Calculated properties

DFT-PBEsol predicts that Mn3Pb (space group Pm-3m) (remark: not the ground state) has a density of states N(E) averaged over approximately E$_F$ ± 0.2 eV of 1.332 states/eV per atom, a Fermi velocity averaged over the Fermi surface of 1.524 10⁵ m/s, a spin polarization around the Fermi energy of -48.90 %, a Hill shear modulus of 44.99 GPa, an E$_{Hill}$ of 119.2 GPa and an elastic stiffness c11 of 130.3 GPa.